boron nitride (BN) (F-43m), coherent twin boundary on (111), ortho-twin, ε⊥ = −3%, work term at constant σ⊥ included, boundary spacing 34 Å by r²SCAN (remark: not checked against measurements; a shift away from the gap comes only from the repetition) -> calculated bandgap narrowing -0.067 eV, valence band maximum relative to that of the perfect crystal -0.008 eV, ΔEc relative to the perfect crystal (positive = higher in energy) 0.058 eV
zinc oxide (ZnO) (P63mc), inversion domain boundary of the type IDB* on (11-20), image separation of 29 Å by TASK on r2SCAN geometries (remark: not checked against measurements; a shift away from the gap comes only from the repetition) -> calculated bandgap narrowing 0.004 eV, valence band maximum relative to that of the perfect crystal 0.022 eV, ΔEc relative to the perfect crystal (positive = higher in energy) 0.018 eV
boron phosphide (BP) (F-43m), antiphase boundary on (112), arithmetic mean for a pair of non-identical boundaries, recurring at 30 Å intervals by TASK on r2SCAN geometries (remark: not checked against measurements) -> calculated bandgap narrowing 0.555 eV, valence band maximum relative to that of the perfect crystal 0.201 eV, ΔEc relative to the perfect crystal (positive = higher in energy) -0.354 eV
AlN (P63mc), inversion domain boundary of the type IDB* on (10-10), under 2% tensile biaxial strain in the plane, repeated every 30 Å by TASK on r2SCAN geometries (remark: not checked against measurements) -> calculated bandgap narrowing 0.075 eV, valence band maximum relative to that of the perfect crystal 0.072 eV, ΔEc relative to the perfect crystal (positive = higher in energy) -0.003 eV
gallium phosphide (GaP) (F-43m), intrinsic stacking fault on (111), image separation of 44 Å by r²SCAN (remark: not checked against measurements) -> calculated bandgap narrowing 0.039 eV, valence band maximum relative to that of the perfect crystal 0.023 eV, ΔEc relative to the perfect crystal (positive = higher in energy) -0.016 eV
CdTe (F-43m), intrinsic stacking fault on (111), under 2% tensile biaxial strain in the plane, repeated every 52 Å by HSE06 on r2SCAN geometries (remark: not checked against measurements; a shift away from the gap comes only from the repetition) -> calculated bandgap narrowing -0.013 eV, valence band maximum relative to that of the perfect crystal -0.006 eV, ΔEc relative to the perfect crystal (positive = higher in energy) 0.007 eV
carbon (C) (Fd-3m), coherent twin boundary on (111), εxx = εyy = −2% with x and y in the plane, one per 35 Å in a periodic cell by r²SCAN (remark: not checked against measurements; a shift away from the gap comes only from the repetition) -> calculated bandgap narrowing -0.039 eV, valence band maximum relative to that of the perfect crystal 0.019 eV, ΔEc relative to the perfect crystal (positive = higher in energy) 0.058 eV
zinc sulfide (ZnS) (P63mc), I3 (T2) stacking fault on (0001), image separation of 50 Å by r²SCAN (remark: not checked against measurements; a shift away from the gap comes only from the repetition) -> calculated bandgap narrowing 0.011 eV, valence band maximum relative to that of the perfect crystal -0.001 eV, ΔEc relative to the perfect crystal (positive = higher in energy) -0.013 eV
BeO (P63mc), inversion domain boundary of the type IDB* on (10-10), under 3% tensile strain along the plane's normal, counting the work against that constant stress, repeated every 31 Å by TASK on r2SCAN geometries (remark: not checked against measurements) -> calculated bandgap narrowing 0.031 eV, valence band maximum relative to that of the perfect crystal 0.026 eV, ΔEc relative to the perfect crystal (positive = higher in energy) -0.005 eV
GaSb (F-43m), intrinsic stacking fault on (111), under 2% compressive biaxial strain in the plane, repeated every 50 Å by r²SCAN (remark: not checked against measurements; a shift away from the gap comes only from the repetition) -> calculated bandgap narrowing 0.012 eV, valence band maximum relative to that of the perfect crystal 0.023 eV, ΔEc relative to the perfect crystal (positive = higher in energy) 0.011 eV
gallium nitride (GaN) (P63mc), inversion domain boundary of the type IDB* on (10-10), εxx = εyy = −2% with x and y in the plane, one per 31 Å in a periodic cell by TASK on r2SCAN geometries (remark: not checked against measurements; a shift away from the gap comes only from the repetition) -> calculated bandgap narrowing -0.014 eV, valence band maximum relative to that of the perfect crystal -0.005 eV, ΔEc relative to the perfect crystal (positive = higher in energy) 0.009 eV
PbSe (Fm-3m), coherent twin boundary through the anions on (111), repeated every 28 Å by r²SCAN (remark: not checked against measurements) -> calculated bandgap narrowing 0.072 eV, valence band maximum relative to that of the perfect crystal 0.030 eV, ΔEc relative to the perfect crystal (positive = higher in energy) -0.042 eV
silicon carbide (SiC) (F-43m), coherent twin boundary on (111), rotational twin, under 2% in-plane biaxial compression, one boundary per 36 Å by r²SCAN (remark: not checked against measurements; a shift away from the gap comes only from the repetition; not converged with the faults' spacing) -> calculated bandgap narrowing -0.057 eV, valence band maximum relative to that of the perfect crystal 0.015 eV, ΔEc relative to the perfect crystal (positive = higher in energy) 0.072 eV
CdSe (P63mc), I2 stacking fault on (0001), repeated every 50 Å by HSE06 on r2SCAN geometries -> calculated bandgap narrowing 0.014 eV, valence band maximum relative to that of the perfect crystal 0.002 eV, ΔEc relative to the perfect crystal (positive = higher in energy) -0.012 eV, calculated energy gap Eg of the pristine crystal (no fault) 1.547 eV
InAs (P63mc), prismatic stacking fault on (11-20), with a shift of 1/2[1-101], repeated every 30 Å by r²SCAN (remark: not checked against measurements; a shift away from the gap comes only from the repetition) -> calculated bandgap narrowing 0.028 eV, valence band maximum relative to that of the perfect crystal 0.042 eV, ΔEc relative to the perfect crystal (positive = higher in energy) 0.014 eV
CdS (F-43m), twin lamella three spacings thick on (111), both faces together, repeated every 51 Å by r²SCAN (remark: not checked against measurements; a shift away from the gap comes only from the repetition) -> calculated bandgap narrowing -0.005 eV, valence band maximum relative to that of the perfect crystal 0.005 eV, ΔEc relative to the perfect crystal (positive = higher in energy) 0.010 eV